Compound	Method	Interfacial energy γ [J m-2]
WB on Ga2AsP(001)	r2SCAN	1.89
Os on β-Ga2O3(-201)	r2SCAN	3.56